F2H4HfK2 in Amm2 by TASK -> hole mass (harmonic mean over directions) 1.762 m_e
MnO8RuSr4 in Cmmm, S dopant on an O site (S_O) (next to 1 Mn), 1/16 substitution by HSE06 hybrid DFT (remark: not the ground state; doubtful) -> spin polarisation near the Fermi level -15.67 %
B2Pd3 in R-3c by GGA-PBEsol -> calculated band gap 0.0 eV
AlB5Ga2N8 in R3m by PET-MAD-S 1.6 (machine-learned potential) -> bulk modulus 282 GPa